[r2SCAN+rVV10] α-cristobalite SiO₂(101) slab bearing 4.9 single silanols (≡Si-OH) per square nanometer of surface, loss peak (mostly the O-H stretch of OH bonded to Si) in the infrared difference spectrum (after less before, reacting groups only, field normal to the surface, 20 cm-1 line width) of the step O-SiMe3* + AlCl3 → O-AlCl2* + SiMe3Cl (earlier: SiMe3(NMe2) binds at O-H and loses NMe2 as HNMe2), 1.6 nm² cell (remark: not checked against measurements; the product may have lower forms): decrease in IR intensity per cell (single-line equivalent, matched by peak height) = 31 km/mol
[r2SCAN on HSE06 geometries] hafnon (HfSiO₄), Cu_Hf, charge -2, spin 1/2, about C2v symmetry, nucleus: Cu with 4 O at 2.06 to 2.11 Å, part of the defect and with the most spin: net spin within the atom's Voronoi cell = 0.779 electrons
[rev-vdW-DF2//r2SCAN+rVV10] initially bare SrO-terminated tetragonal SrTiO₃(001) surface with 2 F in place of each of 7.4 O per nm², removal of one surface atom as SrF2(g), 1.21 nm² cell (remark: not checked against measurements; a rebuilt layer, which a real surface needn't reach; an upper bound): removal energy at the easiest site found, with any ligands taken from the surface = 4.13 eV
[CCSD(T)//ωB97X-D3(BJ)] ligand-exchange pathway from SiF(CH₃)₃ + Al(CH₃)₃ to Si(CH₃)₄ + Al(CH₃)₂F in the gas phase (remark: not checked against measurements): 298 K reaction enthalpy = -46.0 kJ/mol